DFT (r2SCAN) run on amorphous oxide with a metal composition of In:Ga:Zn = 2:2:1, Zn atom (bonded to 4 O at 1.93 to 2.06 Å), quenched structure 2, no defects (remark: such values missed their lab check; a learned potential made the glass) finished: electric quadrupole interaction constant C_Q(⁶⁷Zn) = -12.2 MHz, EFG asymmetry parameter η = 0.31
hybrid DFT (HSE06) run on Ta4AlC3 MAX phase, after r2SCAN structural relaxation finished: average Fermi velocity = 5.04 ×10⁵ m/s
RPBE//r²SCAN+rVV10 run on Si(110), with one H on each top Si atom, etch step F2(g) → F (on the site's neighbour H) + F (on the site's own Si), with the surface's Si-H parted, which frees HF (the first reaction of F2 near the Si-Si back bond of (*Si)(*SiH)2SiH), 1.25 nm² cell (remark: not checked against measurements) finished: product energy minus the sum of the isolated reactant energies = -6.22 eV
PW6B95-D3(BJ)//ωB97X-D3(BJ) run on gas-phase oxidative addition Ru(C2H5)Cp(CO) + H2 → RuH2(C2H5)Cp(CO) (remark: the same calculation in ωB97M-V missed its lab check on transition metals' reaction enthalpies; a species has a lower, rearranged form) finished: ΔrH(298 K) = -13.1 kJ mol⁻¹
rev-vdW-DF2//r²SCAN+rVV10 run on HfF4 in amorphous form, reaction Hf* + 4 F* + 2 SiI4(g) → Hf vacancy + HfF2I2(g) + 2 SiFI3(g) at a top Hf atom (originally bonded to 6 F), lateral cell area of 1.39 nm² (remark: r2SCAN+rVV10 missed its lab check on which materials etch; one site of one small amorphous model) finished: overall reaction energy, normalized per atom removed = 1.95 eV
hybrid DFT (HSE06) run on ZnO (zinc oxide), Bi substitutional on Zn, ground-state structure at each charge state q (remark: not checked against measurements) finished: lowest principal value of the elastic dipole tensor for q = +1, EF = E_VBM (positive = expansive) = 12.4 eV, intermediate principal value of the elastic dipole tensor (positive = expansive) for charge state +1, Fermi level at the VBM = 13.9 eV, largest eigenvalue of the defect force-dipole tensor at charge +1, with the Fermi level at the valence band edge (positive when the defect expands the lattice) = 13.9 eV
r²SCAN+rVV10 run on Ru(0001), with a quarter layer of O in hcp hollows (2×2), reaction RuCp2 → Ru(C5H5)* + C5H5* (dissociative adsorption), 1.01 nm² cell (remark: the saddle covers only part of the step) finished: ZPE correction to the activation barrier, relative to the adsorbed state = -0.09 eV, ZPE contribution to the saddle-point energy relative to the separated reactants = -0.08 eV
harmonic transition-state theory on RPBE//rev-vdW-DF2 run on surface reaction CCHCHC(ads) + O(ads) → CCHCC(ads) + OH(ads) on W(110) finished: 200 °C forward rate constant per site at unit coverages, log10(k/s⁻¹) = -11.2, 300 °C forward rate constant per site at unit coverages, log10(k/s⁻¹) = -6.9, 400 °C forward rate constant per site at unit coverages, log10(k/s⁻¹) = -3.9, log10 of the reverse rate constant in s⁻¹ at 300 °C, per site at unit coverages = 4.4
CCSD(T)//ωB97X-D3(BJ) run on gaseous AuMe, name: methylgold (remark: not checked against measurements) finished: vertical ionisation energy (VIE) = 9.56 eV, adiabatic ionisation energy = 9.48 eV, electron affinity at the fixed neutral geometry = 0.51 eV, adiabatic electron affinity Eea = 0.60 eV, E(neutral) − E(anion) at the anion's equilibrium geometry = 0.69 eV
PBE0-D3(BJ) on r²SCAN+rVV10 geometries run on amorphous BN with sp² bonding, one NH3 molecule (remark: not checked against measurements; the glass is a bond-switching model; for the intact gas, which may also react with the glass; in some cells a lower path may be missing, or the barrier is only a lower bound for its path, or one of the path's saddles is unconfirmed, so the barrier may be too low, or counted from a lower form of the glass) finished: activation energy for diffusion, from the most stable site to the top of the easiest path through the glass (median of 5 cells) = 4.24 eV
PBEsol at r²SCAN's lattice run on beta-silicon nitride, pair made of a Si antisite on the N site and a Ge substitutional on Si, charge state +3, Cs symmetry finished: minimum Si-N bond distance at the defect site = 1.671 angstrom
DD-PBE0 run on oxygen vacancy in amorphous In–Ga–Zn–O (In:Ga:Zn = 1:3:6) (remark: a learned potential made the glass; not checked against measurements; in r2SCAN it would probably ionise first at most sites; a larger cell would probably lower r2SCAN's barrier at most sites) finished: std. dev. over sites of the lowest single-hop barrier for the vacancy to move, charge 0 = 0.71 eV